First-principles data

PBEsol on r2SCAN geometries predicts that Pd diffusion via vacancies in nickel monoaluminide (NiAl) (Pm-3m, No. 221) (on the Ni sublattice, in a pair with one Ni vacancy) (remark: not checked against measurements) has a binding energy of the solute–vacancy pair (positive values mean binding) of 0.02 eV.